First-principles data

ilmenite-type NiMnO3 in R-3, (0001) surface, ending in Ni over 3 O by r2SCAN+U => mean tensile surface stress (τ11 + τ22)/2 -0.9 N/m
CoSc₇I₁₂ in R3̄, (101̄0) slab, terminated by I over I, I (out of ScI), Sc (out of ScI), I, Sc, I, I, Sc and CoSc by r2SCAN+rVV10 => surface formation energy 0.2 J/m2